When Nb2O5 (space group Pmmn) is calculated with PBE+D3(BJ), the ΔEf is -2.67 eV atom⁻¹. In experiments on Nb2O5 (phase not stated), the formation enthalpy is -1940 kJ/mol (298 K).